DFT results

When an O atom (bonded to 1 In and 2 Ga; 2.61 Å from the defect) at an O vacancy holding one H (charge +1; as H on metal; the missing O was bonded to 2 In, 1 Ga and 1 Zn; nearest metals In at 2.0 Å, Zn at 2.1 Å, Ga at 2.2 Å, In at 2.8 Å and Zn at 3.2 Å) in non-crystalline InGaZnO₄ is calculated with HSE06 on r²SCAN geometries (remark: such values missed their lab check; a learned potential made the glass), the ¹⁷O quadrupole coupling C_Q (eQV_zz/h) is 6.55 MHz.